First-principles data

product complex of the gas-phase reaction Al(CH3CH(CH3)O)(CH3)2 + Si(OH)(OSiH3)3 → Al(CH3)2(OH) + Si(OSiH3)3(OCH(CH3)2), singlet; second reactant: a molecular model of a lone silanol; surface modeled: silica
functional: r2SCAN-D4//ωB97X-D3(BJ)
remark: not checked against measurements
enthalpy relative to the separated reactants at 298 K: -107.0 kJ mol⁻¹